DFT results

[Meep, on r2SCAN with the gap of HSE06] AlScCO (P6_3mc): wire grid's extinction ratio at 193 nm = 36.7 dB, wire grid's transmittance at 193 nm = 20 %
[Meep, on r2SCAN] Pt-Sn compound PtSn4 (Ccce): wire grid's extinction ratio at 193 nm = 10.4 dB, wire grid's transmittance at 193 nm = 28 %
[Meep, on r2SCAN+U with the gap of HSE06] orthorhombic nickel arsenate: wire grid's extinction ratio at 193 nm = 19.6 dB, wire grid's transmittance at 193 nm = 38 %
[Meep, on r2SCAN with the gap of HSE06] BaCdC2O6 (R-3): wire grid's extinction ratio at 193 nm = 0.9 dB, wire grid's transmittance at 193 nm = 91 %